Computed values

When a Ba2Pd3PtTl2In2(112) slab in P-4m2, #115 is calculated with RPBE (remark: on (112), C next to Pt, O to Ba, In and Pd), the E_ads(dissociated CO2, adjacent fragments, RPBE) is 0.04 eV.